Calculations on C on Ge's site next to a vacancy of Ge in diamond-cubic Ge (Fd-3m) (at the measured lattice, charge -1, spin 1/2, about Cs symmetry, nucleus: Ge with 4 Ge at 2.44 to 2.48 Å, 3.55 Å from the atom with the most spin) with DD-PBE0 on HSE06 geometries (remark: sensitive to the k-mesh; the isotropic part lacks core polarization) yield an isotropic ⁷³Ge hyperfine coupling a of -10.3 MHz and an axial ⁷³Ge hyperfine coupling b (A∥ = a + 2b) of -2.41 MHz.
Calculations on Si-site Cd (Cd_{Si}) in zinc-blende SiGe (an ordered alloy, charge 0, spin 1, about C3v symmetry, nucleus: Ge with 4 Si at 2.40 to 2.41 Å, 3.81 Å from the atom with the most spin, mean of 6 alike) with r²SCAN on HSE06 geometries (remark: the ground state is unsure; probably depends on the cell's size; the isotropic part lacks core polarization) yield an isotropic ⁷³Ge hyperfine coupling a of -2.92 MHz and an axial ⁷³Ge hyperfine coupling b (A∥ = a + 2b) of -1.00 MHz.
Calculations on the Al-Ga pair (Al_{Ge}–Ga_{Ge}) in rutile GeO2 (charge -1, spin 1/2, about Cs symmetry, nucleus: Ge with 6 O at 1.86 to 1.93 Å, 3.32 Å from the atom with the most spin) with DD-PBE0 on HSE06 geometries (remark: the isotropic part lacks core polarization) yield an isotropic ⁷³Ge hyperfine coupling a of 1.31 MHz and an axial ⁷³Ge hyperfine coupling b (A∥ = a + 2b) of -0.06 MHz.